CaCdMgSi2 (I-4m2) was studied in DFT-HSE06, where its single-crystal elastic constant C33 equals 126.4 GPa, its single-crystal elastic constant C44 equals 29.55 GPa and its Poisson's ratio (Voigt–Reuss–Hill average) equals 0.277.
BaSr3S4 (P4/mmm) (at 2 GPa) was studied in DFT-PBEsol, where its calculated direct band gap equals 2.051 eV.